Hf3Zr3CN5 [P3m1, trigonal], neutral nitrogen vacancy defect (site 5 of 5), 36-atom supercell
functional: MS-B86bl
density of states N(E) averaged over approximately E_F ± 0.4 eV: 0.263 states/eV per atom

Pt9AlSn2 [P4/mmm], neutral Sn vacancy, 24-atom cell
functional: HSE06 hybrid DFT
density of states N(E) averaged over approximately E_F ± 0.4 eV: 0.503 states/eV per atom

Ca2PtAu [Amm2, orthorhombic], palladium atom occupying a platinum lattice site, 1 of 6 replaced
functional: HSE06 hybrid DFT
density of states N(E) averaged over approximately E_F ± 0.4 eV: 0.324 states/eV per atom

YRuSi [P4/nmm, tetragonal], titanium atom occupying a ruthenium lattice site, 1 of 8 replaced
functional: DFT-LDA
density of states N(E) averaged over approximately E_F ± 0.4 eV: 0.746 states/eV per atom